Calculated properties

- Ba₂SrZr₂SnO₉ (No. 156): DFT (PBE) a-axis lattice constant 5.937 Å, c-axis length 7.262 Å, ρ 6.049 g/cc, average nearest-neighbor distance 2.262 Å, minimum first-shell distance around O 2.087 Å, longest center-to-vertex distance in the O coordination polyhedron 2.108 Å
- NiCdO₄ (No. 38), at 10 GPa: PBE+D3(BJ) a-axis lattice constant 3.659 Å, lattice parameter b 2.973 Å, c-axis length 11.17 Å, ρ 6.428 g/cc, average nearest-neighbor distance 1.931 Å, minimum first-shell distance around O 1.880 Å
- Al2AsSb (Cm), -1.6% biaxial strain in the (100) plane: DFT (PBEsol) a-axis lattice constant 21.91 Å, lattice parameter b 4.125 Å, c-axis length 7.137 Å, ρ 4.093 g/cc, average nearest-neighbor distance 2.512 Å, minimum first-shell distance around Sb 2.583 Å
- MgScGaO₄ (No. 160): DFT (PBE) a-axis lattice constant 3.330 Å, c-axis length 25.30 Å, ρ 4.163 g/cc, average nearest-neighbor distance 1.990 Å, minimum first-shell distance around Mg 1.981 Å, longest center-to-vertex distance in the Mg coordination polyhedron 2.009 Å
- LiEuBi (Pnma): PBE+U a-axis lattice constant 8.124 Å, lattice parameter b 4.917 Å, c-axis length 8.639 Å
- TaMo₃As₄ (No. 187), -1% uniaxial strain along [0001]: DFT (PBE) a-axis lattice constant 6.777 Å, c-axis length 3.349 Å, ρ 9.582 g/cc, average nearest-neighbor distance 2.570 Å, minimum first-shell distance around Ta 2.601 Å, longest center-to-vertex distance in the Ta coordination polyhedron 2.601 Å
- Tb₂Zr₂Co₃P₈ (No. 115): DFT (PBE) a-axis lattice constant 3.640 Å, c-axis length 18.23 Å
- HgF₂ (No. 225): DFT (PBEsol) a-axis lattice constant 5.548 Å, ρ 9.278 g/cc, average nearest-neighbor distance 2.403 Å, minimum first-shell distance around F 2.403 Å, longest center-to-vertex distance in the F coordination polyhedron 2.403 Å [measured: a = 5.54 Å (fluorite type)]